r²SCAN-D4//ωB97X-D3(BJ) run on gaseous Mo(OAc)2⁻, sextet, anion of: bis(acetato)molybdenum (remark: a ground state's spin is unsure) finished: electronic energy gap (quartet minus sextet) = 0.10 eV
r²SCAN-D4//ωB97X-D3(BJ) run on gaseous CoS2, name: cobalt disulfide (remark: the quartet is spin-contaminated, so the true gap may differ much; a ground state's spin is unsure) finished: electronic energy gap (quartet minus sextet) = -0.08 eV
r²SCAN-D4//ωB97X-D3(BJ) run on gaseous FeBr2⁺, sextet, cation of: iron dibromide (remark: the quartet is spin-contaminated, so the true gap may differ much) finished: electronic energy gap (quartet minus sextet) = 1.09 eV
ωB97M-V//ωB97X-D3(BJ) run on gaseous Cr(PF3)2⁻, sextet, anion of: bis(trifluorophosphine)chromium (remark: the quartet is spin-contaminated, so the true gap may differ much) finished: electronic energy gap (quartet minus sextet) = 0.42 eV
B2GP-PLYP-D3(BJ)//ωB97X-D3(BJ) run on gaseous FeBr2(CO)2⁺, sextet, cation of: dibromodicarbonyliron (remark: a ground state's spin is unsure) finished: electronic energy gap (quartet minus sextet) = 0.29 eV
r²SCAN-D4//ωB97X-D3(BJ) run on gaseous ReCl3⁻, sextet, anion of: rhenium trichloride (remark: a ground state's spin is unsure; the ion may have a lower form) finished: electronic energy gap (quartet minus sextet) = 0.11 eV
B2GP-PLYP-D3(BJ)//ωB97X-D3(BJ) run on gaseous Mo(PMe3)2⁺, sextet, cation of: bis(trimethylphosphine)molybdenum finished: electronic energy gap (quartet minus sextet) = 0.66 eV
PBE0-D3(BJ)//ωB97X-D3(BJ) run on gaseous Mo(PH3)⁻, sextet, anion of: (phosphine)molybdenum (remark: the quartet is spin-contaminated, so the true gap may differ much; the ion is at best metastable) finished: electronic energy gap (quartet minus sextet) = 0.37 eV
B2GP-PLYP-D3(BJ)//ωB97X-D3(BJ) run on gaseous MoMe(CO), name: carbonyl(methyl)molybdenum finished: electronic energy gap (quartet minus sextet) = 0.29 eV
B2GP-PLYP-D3(BJ)//ωB97X-D3(BJ) run on gaseous FeO(OH), name: hydroxooxoiron (remark: the quartet is spin-contaminated, so the true gap may differ much; a ground state's spin is unsure) finished: electronic energy gap (quartet minus sextet) = 0.43 eV
B2GP-PLYP-D3(BJ)//ωB97X-D3(BJ) run on gaseous RuI2⁺, sextet, cation of: ruthenium diiodide (remark: a ground state's spin is unsure) finished: electronic energy gap (quartet minus sextet) = 0.08 eV
ωB97M-V//ωB97X-D3(BJ) run on gaseous FeF2(CO)2⁺, sextet, cation of: dicarbonyldifluoroiron (remark: a ground state's spin is unsure) finished: electronic energy gap (quartet minus sextet) = 0.10 eV
B2GP-PLYP-D3(BJ)//ωB97X-D3(BJ) run on gaseous MoF2⁻, sextet, anion of: molybdenum difluoride (remark: a ground state's spin is unsure) finished: electronic energy gap (quartet minus sextet) = 0.28 eV
r²SCAN-D4//ωB97X-D3(BJ) run on gaseous FeO⁺, sextet, cation of: iron monoxide (remark: the quartet is spin-contaminated, so the true gap may differ much) finished: electronic energy gap (quartet minus sextet) = 0.62 eV
PBE0-D3(BJ)//ωB97X-D3(BJ) run on gaseous MoMe2⁻, sextet, anion of: dimethylmolybdenum (remark: a ground state's spin is unsure) finished: electronic energy gap (quartet minus sextet) = 0.11 eV
r²SCAN-D4//ωB97X-D3(BJ) run on gaseous FeS⁺, sextet, cation of: iron monosulfide (remark: the quartet is spin-contaminated, so the true gap may differ much; a ground state's spin is unsure) finished: electronic energy gap (quartet minus sextet) = 0.44 eV